DFT results

Si(100)-2×1 saturated with one OH and one H per dimer (OH groups aligned on one side of the row), band of the antisymmetric C-H stretch of CH3 bonded to C (6 modes per cell) at the reacting site after the step O-H* + Hf(NEtMe)4 → O-Hf(NEtMe)3* + HNEtMe, 1.2 nm² supercell by r²SCAN+rVV10 (remark: the product may have lower forms) => harmonic wavenumber of the band's lowest mode 3088 cm-1, harmonic wavenumber of the band's highest mode 3099 cm-1